formula  space group  theory  elastic constant C13 [GPa]  elastic constant C33 [GPa]  elastic constant C44 [GPa]  Poisson's ratio (Hill average)  longitudinal speed of sound in a polycrystal [km/s]  transverse speed of sound in a polycrystal [km/s]
Ca2LaCu  P4mm  PBEsol  18.68  36.68  16.95  0.263  3.528  2.001